DFT results

- RaBaSiO4 (space group Pnma): r²SCAN energy to release solid SiO$_2$ 2.89 eV per formula unit of SiO₂
- Ra2SiO4 (space group Pnma), species: SiO2, start: crystal: HSE06 energy to release solid SiO$_2$ 2.83 eV per formula unit of SiO₂, relative mass loss Δm/m$_0$ for the first SiO$_2$ release step 11 %